Calculated properties

hybrid DFT (HSE06) predicts that NaLiTa2O6 (space group #146) (remark: doubtful: it includes the strain energy of another functional's geometry) has a ΔE_mix vs. R-3 LiTaO3 and R-3 NaTaO3 of 9.819 meV per atom.